Computed values

According to r2SCAN, O in an interstitial position in Zr2TiN2 in No. 12 has an Eb of one added O atom of 4.39 eV, a V(host + one O atom) − V(host) of 1.9 Å^3 and a ΔM_tot of the cell on adding one O atom of 0.00 μB.
According to r2SCAN, interstitial O in Zr4AlC3 in P63/mmc has an Eb of one added O atom of 4.73 eV, a V(host + one O atom) − V(host) of 6.8 Å^3 and a ΔM_tot of the cell on adding one O atom of 0.00 μB.
According to r2SCAN, O in an interstitial position in Pd4Au3 in No. 71 has an Eb of one added O atom of -0.83 eV, a V(host + one O atom) − V(host) of 12.9 Å^3 and a ΔM_tot of the cell on adding one O atom of 0.00 μB.
At the r2SCAN level, O in an interstitial position in Fe5B2 in No. 65 shows an Eb of one added O atom of 0.92 eV, a V(host + one O atom) − V(host) of 11.1 Å^3 and a ΔM_tot of the cell on adding one O atom of 1.7 μB.